{"formula": "β-Si3N4(0001) with 6.0 NH2 and 6.0 NH per nm²", "case": "C atom (in a molecule with no bond to the surface; bonded to 3 H and C; one of 6 alike) of intact adsorbed SiH2(NHtBu)2, coverage 0.67 per nm²", "xc": "r2SCAN on r2SCAN+rVV10 geometries", "initial-state Bader charge of C (no core hole) [e]": -0.04, "C Bader charge (core-hole state, incl. hole charge) [e]": -1.12, "adsorbate Bader electron gain in the core-hole state (overstates charge transfer)": 0.05, "range of initial-state C 1s core-level shifts among like atoms (max − min) [eV]": 0.17}
{"formula": "a-SiO2 terminated by OSi(CH3)3 (2.1 nm⁻²) and OH (2.1 nm⁻²)", "case": "C atom (in C5H10O2; bonded to 4 C) of reacted tBuCOOH (turned into C6H13O2 (with CH3 from the slab, on Si)), adsorbate coverage of 0.69 per nm²", "xc": "r2SCAN on r2SCAN+rVV10 geometries", "remark": "one small patch, and a learned potential made the glass; the surface is metastable, as it has a lower form; other products may be lower", "initial-state Bader charge of C (no core hole) [e]": 0.08, "C Bader charge (core-hole state, incl. hole charge) [e]": -0.97, "adsorbate Bader electron gain in the core-hole state (overstates charge transfer)": 0.20}
{"formula": "hydroxyl-covered anatase TiO2(001) with a terminal OH density of 4.7 × 10¹⁴ cm⁻²", "case": "C atom (in C4H9O; bonded to O and 3 C) of the adsorbed product of the step OH* + tBuOH → OtBu* + H2O, adsorbate coverage of 0.78 per nm²", "xc": "r2SCAN on r2SCAN+rVV10 geometries", "remark": "the real surface's full reconstruction is left out; the product may have lower forms", "initial-state Bader charge of C (no core hole) [e]": 0.47, "C Bader charge (core-hole state, incl. hole charge) [e]": -0.57, "adsorbate Bader electron gain in the core-hole state (overstates charge transfer)": 0.21}
{"formula": "clean hexagonal 4H-SiC(11-20)", "case": "C atom (in C5H7O2; bonded to H and 2 C, and to C of the surface) of reacted acetylacetone (enol) (split into C5H7O2 (on C and Si) and H (on C)), adsorbate coverage of 0.93 per nm²", "xc": "r2SCAN on r2SCAN+rVV10 geometries", "remark": "other products may be lower", "initial-state Bader charge of C (no core hole) [e]": -0.05, "C Bader charge (core-hole state, incl. hole charge) [e]": -1.03, "adsorbate Bader electron gain in the core-hole state (overstates charge transfer)": 0.64}